Calculated properties

r2SCAN meta-GGA run on Ru2MnAl (Fm-3m, No. 225) finished: energy of formation = -0.49 eV/atom
HSE06 with spin-orbit coupling run on HfTi2N4 (Cmcm, No. 63) finished: narrowing of HSE06's band gap by spin-orbit coupling = 0.00 eV
r2SCAN meta-GGA run on Ca3Ni4Sn4 (Immm, No. 71) finished: volume = 20.1 Å³/atom
r2SCAN+U run on ZrVO3 (R3c, No. 161) finished: volume = 11.8 Å³/atom
r2SCAN+DMFT at 600 K with no U on the anions, paramagnetic, from the conductivity under 0.5 eV run on HfTi5N4 (C2/m) finished: plasma energy of the conductivity under 0.5 eV by DMFT = 3.96 eV
r2SCAN meta-GGA run on V13Re2(-111) surface (P-1, No. 2) finished: surface energy = 2.93 J/m2
r2SCAN meta-GGA run on Fe8Al (R-3, No. 148) finished: largest atomic moment = 2.76 μB, magnetisation = 2.21 T, size of the spin polarisation at Fermi level = 33 %, lead of parallel spins over the best other order = 250 meV per magnetic atom
r2SCAN meta-GGA run on UB12 (Fm-3m) finished: density = 5.91 g/cm³, energy above competing phases = -62 meV/atom, cohesive energy = 6.41 eV/atom, states at Fermi level = 0.24 per eV per atom; vs experiment: density 5820 kg/m³ (UB12 type)
r2SCAN+rVV10 run on Tl4As2S5 (Cm, No. 8) finished: bulk modulus = 22 GPa
r2SCAN+rVV10 run on ordered MgSe0.75S0.25(11-23) surface (R3m, No. 160) finished: surface energy = 0.81 J/m2
r2SCAN+rVV10 run on ordered GeTe0.75Se0.25 (P2/c, No. 13) finished: volume = 25.9 Å³/atom
Boltzmann equation in r2SCAN run on Mg2HgZn2Se5 (I-4m2, No. 119) finished: share of the lattice thermal conductivity that is tunnelling between modes at 300 K by the Boltzmann equation in r2SCAN = 4.64 %, ratio of the best direction's lattice thermal conductivity to the worst's at 300 K by the Boltzmann equation in r2SCAN = 2.74, lattice thermal conductivity in its worst direction at 300 K by the Boltzmann equation in r2SCAN = 1.17 W/(m K), mean width of the phonons, as a share of their frequency, at 300 K by the Boltzmann equation in r2SCAN = 2.30 %, mean lattice thermal conductivity at 300 K by the Boltzmann equation in r2SCAN = 2.52 W/(m K), mean lattice thermal conductivity in r2SCAN at 300 K in grains of 20 nm = 1.41 W/(m K)
HSE06, on the structure from r2SCAN+rVV10, of the electrons alone, at long wavelengths run on Pd2S3 (Pmmn, No. 59) finished: birefringence in HSE06 = 0.982, refractive index in HSE06 = 2.865
r2SCAN+rVV10 run on HgCd2Se3 (Imm2, No. 44) finished: shear modulus = 14 GPa, Young's modulus = 38 GPa
r2SCAN meta-GGA run on Ca5Cr2N7 (P-1, No. 2) finished: static permittivity = 15.6
Boltzmann equation in r2SCAN+rVV10 run on Sm2MgS4 (Fd-3m, No. 227) finished: share of the lattice thermal conductivity that is tunnelling between modes at 300 K by the Boltzmann equation in r2SCAN = 3.44 %, ratio of the best direction's lattice thermal conductivity to the worst's at 300 K by the Boltzmann equation in r2SCAN = 1.00, lattice thermal conductivity in its worst direction at 300 K by the Boltzmann equation in r2SCAN = 5.79 W/(m K), mean width of the phonons, as a share of their frequency, at 300 K by the Boltzmann equation in r2SCAN = 1.35 %, mean lattice thermal conductivity in r2SCAN with dispersion forces at 300 K = 5.79 W/(m K)